DFT results

[ωB97M-V/SMD//B3LYP-D4 with no outer waters] aqueous-phase [Pd(NH2OH)2(H2O)2]2+, square planar, singlet, ligand bound by 2 amine N, protonated at O on N ×2; ligand, in any protonation state: hydroxylamine: Pd IAO atomic charge = 0.95 e, average charge of one NH2OH ligand from intrinsic atomic orbital analysis = 0.35 e, average IAO charge per water ligand = 0.18 e, most positive IAO partial charge among the hydrogen atoms = 0.450 e
[a collision-limit estimate on PBE0-D3(BJ) with Lindemann falloff] the gas-phase reaction PhEt → cyclo[C(CH2)CHCHCHCHCH] + CH3, PhEt: ethylbenzene (remark: not checked against measurements): lg(k_upper / s⁻¹) at 300 °C, 100 Pa of N2 = -10.2
[GGA-PBEsol] otherwise H-saturated Si(110) surface, band of the Si-H stretch of SiH bonded to Ge (one mode per cell) at the reacting site after the step SiH2Cl* → SiH* + HCl(g) (at two bonded surface atoms (Ge-SiH2Cl and Ge-H)), simulation cell of 1.3 nm² (remark: the product may have lower forms): harmonic frequency ω = 1933 cm-1
[HISS] a-In-Zn-O (In:Zn = 1:1) containing an H_i defect (remark: a learned potential made the glass; the activation energy is too high, to judge by measurements): standard deviation among samples of the long-range migration barrier measured from the deepest site, charge +1 = 0.10 eV
[PBEsol ΔSCF on HSE06 geometries] Si(001) with an overlayer of Si4O5N2, added S atom (bonded to 2 Si at 2.12 Å with an angle of 102°; 4.8 Å into the amorphous Si4O5N2 from the interface) at an N dangling bond (backed by two Si) with S in place of the N (charge 0; 4.8 Å into the amorphous Si4O5N2 from the interface) in a stack (remark: atoms' shifts narrowly missed their lab check; one small model of the interface): S 2p3/2 core-level binding energy referenced to the Si VBM, calibrated against one measured line = 162.70 eV
[rev-vdW-DF2] SiH-covered Si-terminated TaSi2(10-12), A = 1.53 nm² (remark: the surface itself rearranges): work function of the adsorbate-covered surface at 7.9 per nm² = 4.47 eV, adsorbate Bader charge, averaged over the adlayer, at 7.9 adsorbates/nm² = -0.15 e, work function of the adsorbate-covered surface at 11.8 per nm² = 4.31 eV, adsorbate Bader charge, averaged over the adlayer, at 11.8 adsorbates/nm² = -0.09 e
[optB88-vdW//r²SCAN+rVV10] NH2/NH-terminated amorphous Si3N4 (4.3 NH2/nm², 4.3 NH/nm²), MoO2Cl2 adsorbed on a full inhibitor layer of acetylacetone (enol) (bound by Hacac + NH2* → C5H7O2* + NH3; 3.4 per nm²), supercell area of 1.16 nm² (remark: not checked against measurements; one patch of a glass that a learned potential made; the slab has a lower form): non-dissociative adsorption energy (negative if bound) = -1.00 eV
[ωB97M-V with measured sublimation enthalpies and rev-vdW-DF2's formation energy of the solid] the reaction 3 Ir(acac)3(g) + 10 SiH2I2(g) → Ir3Si5(s) + 5 SiI4(g) + 9/2 CH3CHCH2(g) + 9 CH2CO(g) + 9/2 C2H4(g) + 9/2 CO2(g) + 10 H2(g), acac: acetylacetonate (remark: this method missed its lab check): enthalpy of reaction at 298 K = 8.29 eV
[optB86b-vdW on r²SCAN geometries] TaB2 (tantalum diboride) [P6/mmm], Al-for-B substitution (Al_B) (remark: not checked against measurements): heat of solution of aluminum (references: bulk Al and bulk B) = 3.96 eV
[HSE06 + one-dimensional multiphonon theory] m-zirconia, Os-for-Zr substitution (Os_Zr), total magnetization (μB): 1 for q = -1, 0 for q = -2 (remark: the carrier changes its orbital on the way; such values missed their lab check badly, and real capture can be far faster): direct nonradiative multiphonon electron capture cross section at T = 300 K, initial charge state -1 = 1.8e-16 cm², direct nonradiative multiphonon electron capture cross section at T = 150 K, initial charge state -1 = 5.7e-17 cm², direct nonradiative multiphonon electron capture cross section at T = 450 K, initial charge state -1 = 2.8e-16 cm², C_n (300 K, direct multiphonon capture, defect charge q = -1 before capture) = 1.2e-09 cm³/s, activation energy of the electron capture cross-section near 300 K, charge state -1 = 0.03 eV
[r²SCAN+rVV10] GaN (0001) face bearing H2O on one in four first-layer Ga atoms and OH on all the others, once F has displaced 1.0 OH/nm², cell area 1.05 nm² (remark: the polar slab has an unscreened field; the starting surface has a lower form): Q_Bader (mean, before modification) of surface Ga that ends up bonded to 1 added F = 1.74 e, mean Bader charge of surface Ga bonded to 1 added F, after modification = 1.78 e, starting mean length of the surviving Ga–N back bonds at surface Ga to which 1 added F will be bonded = 1.949 Å, post-modification average Ga–N back-bond distance (unbroken bonds) at surface Ga sites with 1 added F = 1.931 Å
[HSE06//r²SCAN+rVV10] surface of amorphous Al2O3, initially clean, with HF adsorbed at an areal density of 2.7 nm⁻², removal of one surface atom as H2O(g), cell area 1.11 nm² (remark: not checked against measurements; a rebuilt layer, which a real surface needn't reach; an upper bound; one patch of a glass that a learned potential made): E_removal (easiest site found, any ligands from the surface) = 3.03 eV
[PBE0-D3(BJ)] gas-phase reaction ZnEt2(thf) → ZnEt2 + THF, thf: tetrahydrofuran (remark: not checked against measurements): BDE at 298 K = 27.9 kJ mol⁻¹, ΔS of reaction at T = 298 K and p = 1 bar = 166 J/(mol K)
[PBEsol on HSE06 geometries] baddeleyite-type hafnium oxide, La-for-Hf substitution paired with an O vacancy defect (La_Hf–v_O), charge -2, spin 1/2, on the O site with 3 Hf at a mean 2.08 Å, about C1 symmetry, nucleus: La with 7 O at 2.25 to 3.15 Å, part of the defect, 3.49 Å from the atom with the most spin: spin-up minus spin-down electron count in the atom's Voronoi cell = 0.040 electrons
[RPBE] half-Heusler MgAuSn [F-43m] (remark: not checked against measurements): (ħω_p)² = 38.8 eV²
[r²SCAN ΔSCF on r²SCAN+rVV10 geometries] bare C54-TiSi2(001), surface Ti atom (bonded to 8 Si, and to N of the adsorbate; 0.2 Å above the adsorbate-free surface's top heavy atom; one of 2 alike) beside intact adsorbed HfCp(NMe2)3, coverage 0.64 per nm² (remark: its lab check passed, but had no case like this; the thin slab distorts; the surface is metastable, as it has a lower form; partly dissociated, with a bond stretched by over 18%): Ti 2p3/2 CLS relative to the substrate component = 0.75 eV, Ti 2p3/2 BE shift from the substrate line (initial-state part only) = 1.13 eV, final-state contribution to the Ti 2p3/2 core-level shift relative to the substrate peak = -0.38 eV